Calculated properties

1. Ge3 Mg2 O6 Sn1 in Cm, no. 8: r2SCAN (remark: doubtful: the cell and its end members may not have kept one structure) MgSn2O3–MgGe2O3 mixing energy (C2/m endmembers as reference) 15.47 meV atom⁻¹